crystal  system  theory  remark  result
baddeleyite-type hafnium(IV) oxide  H in an interstitial position paired with F in an interstitial position, charge 0, C1 symmetry, atom: the defect's F, with 3 Hf and 6 O as neighbours  r2SCAN  -  Einstein wavenumber ν̃_E in the stiffest direction with the remaining atoms held fixed 498 1/cm; Einstein wavenumber along the intermediate principal axis (all other atoms fixed) 382 1/cm; Einstein wavenumber along the softest principal axis (all other atoms fixed) 228 1/cm
t-ZrO2 (space group P42/nmc) with 6.25% Sn on cation sites and 3.12% uncompensated V_O per O site  cell and ions relaxed to zero stress, single Zr30Sn2O62 SQS cell  HSE06 on r2SCAN+rVV10 geometries  not checked against measurements  calculated electronic band gap (counting any defect levels) 3.8 eV
reaction HI* + Cl* → HCl* + I* on W(110)  -  harmonic transition-state theory on r2SCAN+rVV10//rev-vdW-DF2  the same calculation in rev-vdW-DF2 missed its lab check on barriers  log10 of the forward rate constant in s⁻¹ at 200 °C, per site at unit coverages 10.5; log10 of the forward rate constant in s⁻¹ at 300 °C, per site at unit coverages 10.9; log10 of the forward rate constant in s⁻¹ at 400 °C, per site at unit coverages 11.1; log10 of the backward rate constant in site⁻¹ s⁻¹ at 300 °C and unit coverages 9.8
3-monolayer-thick MoSe2 film stacked AbA/BcB/CbC from bottom to top  sites labeled bottom to top, uppercase for anions and lowercase for cations  rev-vdW-DF2 with spin-orbit coupling  not checked against measurements  atom-averaged electrostatic potential of layer 2 minus that of layer 1 (counting from the bottom) -42.7 mV; atom-averaged electrostatic potential of layer 3 minus that of layer 2 (counting from the bottom) -11.3 mV